Compound & Case & Functional & Remark & Spin moment change Δms of the FM slab on coating [μB per molecule] \\
\hline
bare (111)-oriented nickel surface & ordered monolayer of the phosphonic acid C2H7O3P (R-PO(OH)2 → RPO3H* + ½ H2, R = ethyl), packing density 3.21 molecules/nm², 1 per supercell & optB88-vdW on rev-vdW-DF2 geometries & not checked against measurements; uncertain by about 0.2 μB & 0.1 \\
bare (0001)-oriented cobalt surface & ordered monolayer of the phosphonic acid C7H9O3P (R-PO(OH)2 → RPO3H* + ½ H2, R = benzyl), packing density 3.17 molecules/nm², 1 per supercell & r2SCAN+rVV10 on rev-vdW-DF2 geometries & not checked against measurements; uncertain by about 0.2 μB & 0.5 \\